Computed values

As measured, unstrained Bi2Se3 (R-3m) has a hole mass of 0.12 m_e. Calculations on Bi$_{2}$Se$_{3}$ (bismuth triselenide) (P31c, No. 159) (+2% equibiaxial strain in (10-10)) with r2SCAN+rVV10 (remark: doubtful) yield a harmonic mean of the directional hole effective masses of 0.656 m0.
With revTPSS, we obtain for ScAlGe$_{2}$O$_{7}$ (C2, No. 5) a harmonic mean of the directional hole effective masses of 3.378 m0.
Calculations on BiNbO$_{4}$ (bismuth orthoniobate) (P2/c, No. 13) with r2SCAN yield a harmonic mean of the directional hole effective masses of 0.892 m0.
Calculations on ordered In$_{0.5}$Ga$_{0.5}$P (P3m1, No. 156) (-0.75% equibiaxial strain in (0001)) with vdW-DF-cx yield a harmonic mean of the directional hole effective masses of 0.194 m0.